DFT results

DFT-r2SCAN gives cleavage through a sheet of Y on Al sites in the (10-10) plane of AlN in P63mc, #186 (wurtzite structure, 1.62 Y per nm² or 1 per 4 primitive cells of the plane, neutral cell, cut between atomic planes 1.79 Å apart, with Al and N outermost on both sides) (remark: on a k-mesh that may miss the band edges) a calculated Eg with the two halves rigidly pulled apart by 0.25 Å of 4.50 eV, a calculated Eg with the two halves rigidly pulled apart by 0.45 Å of 4.16 eV, a calculated Eg with the two halves rigidly pulled apart by 0.65 Å of 3.76 eV, a calculated Eg with the two halves rigidly pulled apart by 0.9 Å of 3.20 eV, a calculated Eg with the two halves rigidly pulled apart by 1.4 Å of 2.32 eV and a calculated Eg with the two halves rigidly pulled apart by 2.2 Å of 1.64 eV. DFT-r2SCAN gives cleavage on the (10-10) plane of SiC in P63mc, #186 (4H polytype, cut between atomic planes 0.89 Å apart, with Si and C outermost on both sides) (remark: on a k-mesh that may miss the band edges) a calculated Eg with the two halves rigidly pulled apart by 1.05 Å of 1.11 eV, a calculated Eg with the two halves rigidly pulled apart by 1.4 Å of 0.40 eV, a calculated Eg with the two halves rigidly pulled apart by 1.9 Å of 0.00 eV, a calculated Eg with the two halves rigidly pulled apart by 2.6 Å of 0.23 eV and a calculated Eg with the two halves rigidly pulled apart by 3.6 Å of 0.50 eV. DFT-r2SCAN predicts that an ordered alloy with O on 1 of 16 Si sites in Si in Fd-3m, #227 (neutral Si15O cell of symmetry Imm2, in shear on (111) along [11-2], other stresses relaxed) (remark: the cell distorts with no load, and only one orientation of that was followed; on a coarse k-mesh that may miss the band edges) has a HOMO–LUMO gap at the maximum r2SCAN stress (zero if the dopant introduces carriers) of 0.06 eV. DFT-r2SCAN gives MgO in Fm-3m (in shear on (111) along [11-2], other stresses relaxed) (remark: on a k-mesh that may miss the band edges) a calculated energy gap Eg at a shearing strain of 0% of 5.73 eV, a calculated energy gap Eg at a shearing strain of 1.4% of 5.70 eV, a calculated energy gap Eg at a shearing strain of 3.5% of 5.63 eV, a calculated energy gap Eg at a shearing strain of 7% of 5.48 eV, a calculated energy gap Eg at a shearing strain of 10.5% of 5.29 eV and a calculated energy gap Eg at a shearing strain of 14% of 5.06 eV. DFT-r2SCAN predicts that SiO2 in P3121, #152 (α-quartz structure, in tension along [0001], other stresses relaxed) (remark: past the first instability in r2SCAN; on a coarse k-mesh that may miss the band edges) has a band-gap energy at the highest point of the r2SCAN stress–strain curve of 0.90 eV. HSE06 on r²SCAN geometries gives C in Fd-3m, #227 (in tension along [111], other stresses relaxed) (remark: on a coarse k-mesh that may miss the band edges) a band-gap energy at the highest point of the r2SCAN stress–strain curve of 2.01 eV. DFT-r2SCAN predicts that cleavage on the (0001) plane of Al2O3 in R-3c, #167 (corundum-type structure, cut between atomic planes 0.48 Å apart, with Al outermost on both sides) (remark: on a k-mesh that may miss the band edges) has a calculated Eg with the two halves rigidly pulled apart by 1.05 Å of 3.27 eV, a calculated Eg with the two halves rigidly pulled apart by 1.4 Å of 2.10 eV, a calculated Eg with the two halves rigidly pulled apart by 1.9 Å of 1.07 eV, a calculated Eg with the two halves rigidly pulled apart by 2.6 Å of 0.41 eV and a calculated Eg with the two halves rigidly pulled apart by 3.6 Å of 0.19 eV. HSE06 on r²SCAN geometries predicts that GaAs in F-43m, #216 (in tension along [221], other stresses relaxed) (remark: on a coarse k-mesh that may miss the band edges) has a band-gap energy at the highest point of the r2SCAN stress–strain curve of 0.51 eV.